DFT results

With HSE, we obtain for MgHg$_2$Cd$_2$Te$_5$ (R3m, rhombohedral) a calculated E$_g$ (direct) of 0.79 eV.